Calculated properties

formula	space group	functional	mean distance from the Li site to its 6 nearest neighbours [Å]
LiO₂Cl	C2/c, #15	DFT (PBEsol)	2.239